When a TiB2(10-12) [P6/mmm]/AgCd2GaS4(100) [Pmn2_1] stack is calculated with r2SCAN+rVV10 with HSE06 band edges (remark: this method failed a lab check: a barrier's change between two metals on one substrate), the electron barrier is 0.29 eV and the hole barrier is 1.93 eV.

We ran r2SCAN with HSE06 band edges on a Ti5Sn3 contact to CdS(10-10) (remark: this method failed its lab check) and found that its electron barrier is -0.02 eV and its hole barrier is 2.18 eV.

When CoAl(110) on LiF(001) (rock salt structure) is calculated with r2SCAN+rVV10 with HSE06 band edges, the electron barrier is 5.79 eV.

We ran r2SCAN with HSE06 band edges on a Ca5Ag3 contact to O-terminated diamond(001) (remark: this method failed its lab check) and found that its electron barrier is 3.74 eV and its hole barrier is 1.56 eV.

When a CuAl2(110) [I4/mcm]/SrZn2As2(0001) [P-3m1] stack is calculated with r2SCAN+rVV10 with HSE06 band edges (remark: this method failed a lab check: a barrier's change between two metals on one substrate), the electron barrier is 0.76 eV and the hole barrier is 0.33 eV.

When the Al0.5Hf0.5O1.5N0.17/4H-SiC interface is calculated with r2SCAN with hybrid band edges (remark: a learned potential made the glass; this method failed a lab check: barrier for electrons), the electron barrier is 0.97 eV.

When the MgO(001)–Rh(111) interface is calculated with r2SCAN+rVV10 with HSE06 band edges, the electron barrier is 3.85 eV.

We ran r2SCAN+rVV10 with HSE06 band edges on a Ru4Si3(001) [Pnma]/Cs2O(0001) [R-3m] stack (remark: this method failed a lab check: a barrier's change between two metals on one substrate) and found that its electron barrier is 1.67 eV and its hole barrier is 0.60 eV.

We ran r2SCAN with HSE06 band edges on Sr5Si3 on AlGaAs2(001) (remark: this method failed its lab check) and found that its electron barrier is 1.00 eV and its hole barrier is 0.74 eV.

When monolayer phosphorene on Mo(110) is calculated with r2SCAN+rVV10 with HSE06 band edges (remark: the sheet didn't stay whole; this method failed a lab check: a barrier's change between two contacts, against spectra), the electron barrier is 0.628 eV and the hole barrier is 0.889 eV.

When the Al0.8Si0.2O1.6/InGaAs2 interface is calculated with r2SCAN with hybrid band edges (remark: a learned potential made the glass; this method failed its lab check), the electron barrier is 3.652 eV and the hole barrier is 3.361 eV.

When a HfSn contact to BeTe(110) is calculated with r2SCAN with HSE06 band edges (remark: this method failed its lab check), the electron barrier is 2.12 eV and the hole barrier is 0.29 eV.